[r²SCAN + harmonic transition-state theory] Si• with Ge, O and Si back bonds near the interface of HfO2/SiO2 on Si0.75Ge0.25(001) coherently strained to Si, 0.6 Å into the Si0.75Ge0.25 from interface 1, the upper (001) face of Si0.75Ge0.25 against SiO2, total charge 0, reaction: Si-H + NH3 → Si-NH2 + H2 (remark: one path at one site in one model; an end point may not be fully relaxed; the products have a lower arrangement; only H's modes are counted; no tunnelling; not checked against measurements): k_r,H/k_r,D at 125 °C = 1.2, k_r,H/k_r,D at 400 °C = 1.4
[r²SCAN + harmonic transition-state theory] a Si dangling bond (backed by two O and one Si) near the interface of SiO2 on Si(110), 1.4 Å into the amorphous SiO2 from interface 1, total charge 0, reaction: Si-H + H2O → Si-OH + H2 (remark: one path at one site in one model; the products have a lower arrangement; only H's modes are counted; no tunnelling; not checked against measurements): k_r,H/k_r,D at 125 °C = 1.9, k_r,H/k_r,D at 400 °C = 1.9
[r²SCAN + harmonic transition-state theory] near-interface V_O in a HfO2/SiO2/Si(001) heterostructure, 0.7 Å into the amorphous SiO2 from interface 1, the upper (001) face of Si against SiO2, total charge 0, reaction: Si-Si + HF → Si-F + H-Si (remark: one path at one site in one model; an end point may not be fully relaxed; only H's modes are counted; no tunnelling; not checked against measurements): k_r,H/k_r,D at 125 °C = 2.8, k_r,H/k_r,D at 400 °C = 2.0
[r²SCAN + harmonic transition-state theory] SiO2 on Si0.75Ge0.25(001) strained to Si, Si dangling bond (backed by two Si and one Ge, a model of the Pb1 centre) near the interface, 1.0 Å into the Si0.75Ge0.25 from interface 1, total charge 0, reaction: Si-H + H2O → Si-OH + H2 (remark: one path at one site in one model; the products have a lower arrangement; only H's modes are counted; no tunnelling; not checked against measurements): k_r,H/k_r,D at 125 °C = 2.2, k_r,H/k_r,D at 400 °C = 2.1
[r²SCAN + harmonic transition-state theory] dangling bond on an N atom bonded to two Si, near Si3N4/polar-GaN interfaces, 5.5 Å into the amorphous Si3N4 from interface 1, the Ga face, (0001), of GaN against Si3N4, total charge 0, reaction: N• + H2 → N-H + H (remark: one path at one site in one model; the released atom ends up bonded, not free; only H's modes are counted; no tunnelling; not checked against measurements): k_r,H/k_r,D at 125 °C = 1.8, k_r,H/k_r,D at 400 °C = 1.5
[r²SCAN + harmonic transition-state theory] dangling bond on a Ga atom back-bonded to two As and one O, near the interface between Al2O3 and GaAs(001) terminated by Ga, 0.5 Å into the GaAs from interface 2, the lower cation-terminated (001) face of GaAs against Al2O3, total charge 0, reaction: Ga• + HF → Ga-F + H (remark: one path at one site in one model; the released atom ends up bonded, not free; only H's modes are counted; no tunnelling; not checked against measurements): k_r,H/k_r,D at 125 °C = 1.8, k_r,H/k_r,D at 400 °C = 1.6
[r²SCAN + harmonic transition-state theory] ordinary oxygen site in the vicinity of the interface of amorphous Al2O3 on amorphous InGaZn4O7, 1.9 Å into the amorphous Al2O3 from interface 1, total charge +1, reaction: O-H → H on another O, sought towards the channel's middle (remark: one path at one site in one model; the products have a lower arrangement; only H's modes are counted; no tunnelling; not checked against measurements): k_r,H/k_r,D at 125 °C = 3.1, k_r,H/k_r,D at 400 °C = 2.2
[r²SCAN + harmonic transition-state theory] a C dangling bond (backed by three Si) near the interface of SiO2 on the polar faces of 4H-SiC, 0.8 Å into the 4H-SiC from interface 2, the C face, (000-1), of 4H-SiC against SiO2, total charge +1, reaction: among the atoms of C-H + H in a bond of the channel, a step that breaks C-H and Si-H and forms C-H and C-Si (remark: one path at one site in one model; a more direct path may be much lower; the products have a lower arrangement; only H's modes are counted; no tunnelling; the same calculation in HSE06 missed its lab check): k_r,H/k_r,D at 125 °C = 2.5, k_r,H/k_r,D at 400 °C = 1.9
[r²SCAN + harmonic transition-state theory] V_O defect in the interface region of a-HfO2 on a-InGa3Zn2O8, 1.0 Å into the amorphous HfO2 from interface 1, total charge 0, reaction: the O vacancy + H2 → 2 H on its cations (remark: one path at one site in one model; the H2 is bound to the site; only H's modes are counted; no tunnelling; not checked against measurements): k_r,H/k_r,D at 125 °C = 1.4, k_r,H/k_r,D at 400 °C = 1.4
[r²SCAN + harmonic transition-state theory] a Si dangling bond (backed by two N and one O) near the interface of Si2N2O on Si(001), 3.4 Å into the amorphous Si2N2O from interface 2, total charge 0, reaction: Si• + H2O → Si-OH + H (remark: one path at one site in one model; the bonds that change differ from those named; the released atom ends up bonded, not free; only H's modes are counted; no tunnelling; not checked against measurements): k_r,H/k_r,D at 125 °C = 2.5, k_r,H/k_r,D at 400 °C = 1.8
[r²SCAN + harmonic transition-state theory] regular Si-Si bond near the interface of SiO2 on relaxed Si0.25Ge0.75(001), 0.7 Å into the Si0.25Ge0.75 from interface 2, total charge +1, reaction: Si-H-Si → Si-Si + H on a nearby anion (remark: one path at one site in one model; the products have a lower arrangement; only H's modes are counted; no tunnelling; not checked against measurements): k_r,H/k_r,D at 125 °C = 4.6, k_r,H/k_r,D at 400 °C = 2.5
[r²SCAN + harmonic transition-state theory] O-vacancy defect near the interface between Al2O3 and GaN(0001), 0.8 Å into the amorphous Al2O3 from interface 1, the Ga face, (0001), of GaN against Al2O3, total charge +1, reaction: H in the O vacancy → the vacancy + H on a nearby anion (remark: one path at one site in one model; the products have a lower arrangement; only H's modes are counted; no tunnelling; not checked against measurements): k_r,H/k_r,D at 125 °C = 4.8, k_r,H/k_r,D at 400 °C = 2.7